## Bi4SeS5 in C2/m, No. 12, p-type transport
HSE06 with spin–orbit coupling results
Seebeck coefficient at 900 K and a carrier concentration of 1e+18 cm⁻³: -220 μV/K
Seebeck coefficient at 900 K and a carrier concentration of 1e+19 cm⁻³: -142 μV/K
Seebeck coefficient at 900 K and a carrier concentration of 1e+20 cm⁻³: 307 μV/K
Seebeck coefficient at 900 K and a carrier concentration of 1e+21 cm⁻³: 188 μV/K

## Ag2MgGeTe4 in I-42m, No. 121, p-type transport
HSE06 with spin–orbit coupling results
Seebeck coefficient at 900 K and a carrier concentration of 1e+18 cm⁻³: 176 μV/K
Seebeck coefficient at 900 K and a carrier concentration of 1e+19 cm⁻³: 407 μV/K
Seebeck coefficient at 900 K and a carrier concentration of 1e+20 cm⁻³: 237 μV/K
Seebeck coefficient at 900 K and a carrier concentration of 1e+21 cm⁻³: 106 μV/K

## LuBiO4 (lutetium bismuth oxide) in P2_1/c, No. 14, mobile electrons
r2SCAN with spin–orbit coupling results
Seebeck coefficient at 900 K and a carrier concentration of 1e+18 cm⁻³: -506 μV/K
Seebeck coefficient at 900 K and a carrier concentration of 1e+19 cm⁻³: -318 μV/K
Seebeck coefficient at 900 K and a carrier concentration of 1e+20 cm⁻³: -145 μV/K

## AgIn2SbTe2 in Cmc2_1, No. 36, p-type transport
HSE06 with spin–orbit coupling results
Seebeck coefficient at 900 K and a carrier concentration of 1e+18 cm⁻³: -118 μV/K
Seebeck coefficient at 900 K and a carrier concentration of 1e+19 cm⁻³: 246 μV/K
Seebeck coefficient at 900 K and a carrier concentration of 1e+20 cm⁻³: 217 μV/K
Seebeck coefficient at 900 K and a carrier concentration of 1e+21 cm⁻³: 74 μV/K